Q: What does r²SCAN+rVV10 with HSE06 band edges give for nickel on the aluminum site (Ni$_{\mathrm{Al}}$) in Al$_4$Sb$_3$As in P-43m (atomically ordered alloy) (remark: a further charge may be stable; a charge may not be stable; this method missed its lab check)?
A: The highest thermodynamically stable charge state is 1 e.

Task: estimate the DD-RSH-CAM result for boron on the scandium site (B$_{\mathrm{Sc}}$) in ScAl$_7$N$_8$ in Cm (atomically ordered alloy) (remark: a charge may not be stable; the carriers may be the host's own).
Answer: highest thermodynamically stable charge state 2 e

Q: What does HSE give for Ti on Zn's site in MgZn7Se8 in F-43m (an ordered alloy, on the 4b site with 4 Se neighbours at a mean 2.47 Å) (remark: a further charge may be stable; this method missed its lab check)?
A: The highest thermodynamically stable charge state is 2 e and the lowest stable charge state is 0.00 e.

Q: What does r²SCAN with HSE06 band edges give for tellurium on the sulfur site (Te$_{\mathrm{S}}$) in zinc-blende CdS in F-43m?
A: The highest thermodynamically stable charge state is 1 e and the lowest stable charge state is 0.00 e.

Q: What does r²SCAN with HSE06 band edges give for Ce on Ta's site in ferroelectric LiTaO3 in R3c (remark: a further charge may be stable; not checked against measurements)?
A: The highest thermodynamically stable charge state is 3 e and the lowest stable charge state is -2 e.

Q: What does HSE give for a chlorine interstitial defect (Cl$_{\mathrm{i}}$) in luzonite-type Ga$_3$AlAs$_4$ (atomically ordered alloy) (remark: a lower state may be missing; this method missed its lab check)?
A: The highest thermodynamically stable charge state is 1 e and the lowest stable charge state is -1 e.